According to r2SCAN, an Si-site As substitution at the coincidence interface joining tetragonal MoSi2(110) to N-terminated wurtzite AlN(000-1) (solute at the most open of the Si sites, 0.71 nm² of interface per solute, matching 4:9 surface unit cells, rotated 0.1°, AlN at -2.8% and -3.1% strain) (remark: not checked against measurements; an idealized interface, with no sites tried inside the AlN) has a segregation energy relative to a substitutional site in bulk MoSi2 (negative = favorable segregation) of -0.46 eV. At the r2SCAN+rVV10 level, a surface O atom (bonded to 2 H and Hf; 0.2 Å above the adsorbate-free surface's top heavy atom) beside intact adsorbed Co(CO)3(NO) on OH-terminated m-HfO2(-111) (terminal OH: 2.3 nm⁻², bridging OH: 2.3 nm⁻²) (adsorbed at a surface density of 0.76 × 10¹⁴ per cm²) (remark: a bond of the surface opens) shows a minimum O–H bond length of 0.96 Å, a longest O-H bond distance of 0.97 Å and an oxygen–hafnium bond length of 2.28 Å. At the PBEsol on rescaled r2SCAN geometries level, a free-standing (0001) nanofilm (thickness 2.06 nm) of trigonal Al3 Pd2 (P-3m1, trigonal) (20-atomic-layer slab, Al-terminated on both sides, unrelaxed spacing of 1.02 Å to the subsurface Pd layer) (remark: this method missed its lab check on elements' work functions) shows a work function of 4.33 eV. According to HSE06, a Mg substitutional on Si adjacent to a F substitutional on O (MgSi–FO) in alpha-quartz silicon(IV) oxide (N↑ − N↓ equivalent to 1 μB at q = +2 and 0 μB at q = +1) (remark: it has rearranged away from the named sites; such barriers missed their lab check, and real ones can be far lower) has an Eb,p (classical, CC diagram, q = +1 before capture) of 0.16 eV. At the rev-vdW-DF2 level, EtOH adsorbed on bare Au(111) (coverage 0.86 per nm², intact) (remark: the same calculation in r2SCAN+rVV10 missed its lab check; the real surface's reconstruction is left out) shows an E_slab+ads − E_slab − E_ads,free of -0.44 eV. According to r2SCAN, dissolved Be in RhSi (Pnma) (rich limits set by the pure elements or spontaneous vacancies, ignoring other compounds) (remark: not checked against measurements) has an activation energy for interstitial diffusion at equilibrium under Rh-rich conditions, referenced to the most stable site of 2.45 eV and an activation energy for interstitial diffusion at equilibrium under Si-rich conditions, referenced to the most stable site of 1.67 eV. At the PBEsol ΔSCF on r2SCAN+rVV10 geometries level, a C atom (in a molecule with no bond to the surface; bonded to 3 H and O) of intact adsorbed MeOH on amorphous Si3N4 with 4.3 NH2 and 4.3 NH per nm² (coverage 0.86 per nm²) (remark: not checked against measurements; one small patch, and a learned potential made the glass; the surface is metastable, as it has a lower form) shows a C 1s XPS chemical shift from C bound to 3 H and one O in gaseous methanol of -1.96 eV. According to optB88-vdW//rev-vdW-DF2, the decomposition of surface-bound CH3CH2CHCH2 to surface-bound CH3CHCHCH2 and hydrogen adatom on Ir(100) (remark: the same calculation in rev-vdW-DF2 missed its lab check) has a forward activation barrier from the adsorbed reactant of 0.38 eV and a transition-state level on the energy profile, with the gas-phase reactant as zero of -1.36 eV. According to DD-PBE0 on HSE06 geometries, F on O's site next to P on Si's site in ZrSiO4 (I41/amd) (charge -1, spin 1/2, about C1 symmetry, nucleus: O with 1 Si at 1.62 Å and 2 Zr at 2.12 to 2.33 Å, 2.33 Å from the atom with the most spin) (remark: this charge is never the stable one) has an isotropic ¹⁷O HFCC of -7.65 MHz, an anisotropic part b of the ¹⁷O hyperfine interaction (A∥ = a_iso + 2b) of -0.95 MHz, a nuclear quadrupole coupling constant of ¹⁷O of -2.99 MHz and a ∫(ρ↑ − ρ↓) dV over the atom's Voronoi cell of 0.013 electrons. At the r2SCAN+rVV10 level, a surface Al atom (bonded to 7 Al, and to O of the adsorbate; 0.3 Å above the adsorbate-free surface's top heavy atom) beside intact adsorbed RuO4 on bare Al(111) surface (adsorbed at a surface density of 0.91 × 10¹⁴ per cm²) (remark: at best metastable, as a reacted form is lower) shows a shortest Al-Al bond distance of 2.77 Å, an upper end of the Al–Al bond-length range of 2.97 Å and a surface–adsorbate Al–O bond length of 1.76 Å. According to r2SCAN+rVV10//rev-vdW-DF2, the dissociation SiH2I2* → SiHI2* + H* on the mixed Ru/Si-terminated RuSi(110) surface (CsCl structure) precovered with 3.1 PF3 per nm² (surface cell area 0.97 nm²) (remark: the same calculation in rev-vdW-DF2 missed its lab check on clean surfaces' barriers; it may split as it lands) has a forward activation barrier from the adsorbed reactant of 0.09 eV. According to r2SCAN, Ti on Zr's site in rock-salt ZrN (Fm-3m) (remark: not checked against measurements) has a rate of change of formation energy with (001) in-plane biaxial tensile strain of 114 meV/% and a dE_f/dε (uniaxial stress ∥ [100], tensile ε > 0) of 47 meV/%.